Compound & System & Functional & Remark & Quadrupole coupling C_Q of ⁷¹Ga [MHz] & Field-gradient asymmetry η \\
\hline
non-crystalline InGaZnO$_{4}$ formed by cooling at 3 kelvin per picosecond & Ga atom (bonded to 4 O; 2.83 Å from the defect) at an O vacancy (charge +2; the missing O was bonded to 1 In, 2 Ga and 1 Zn; nearest metals In at 2.2 Å, Zn at 2.4 Å, Ga at 2.5 Å, Ga at 2.8 Å and In at 3.1 Å) & r2SCAN & such values missed their lab check; a learned potential made the glass & -13.2 & 0.57 \\